Q: What does PBEsol give for the point defect Pb_In in GaInZnO4 (R3m) (ordered model, q = +1)?
A: The on-site force constant of Pb along the softest direction is 12.5 eV/Å², the middle eigenvalue of the on-site force-constant matrix of Pb is 23.4 eV/Å² and the on-site IFC of Pb (stiffest axis) is 23.4 eV/Å².